Calculated properties

r²SCAN+U+rVV10 gives monoclinic Mn2CrBrCl5 (Cm) (remark: the magnetic order is undecided) a magnetic moment of 0.0 μB/atom.